DFT results

HSE06 predicts that Ca2Gd3Si3O13 [P63/m] has a theoretical direct gap E$_g$^dir of 1.45 eV.
HSE06 gives Na4BeGaGe4O12(OH) [P1] a theoretical direct gap E$_g$^dir of 4.89 eV and a theoretical band gap with SOC of 4.89 eV.
HSE06 gives KSnCl$_3$ [#19] a theoretical direct gap E$_g$^dir of 4.42 eV and a theoretical band gap with SOC of 4.07 eV.
HSE06 predicts that Zn2Rh3O8 [R-3m] has a theoretical direct gap E$_g$^dir of 1.53 eV.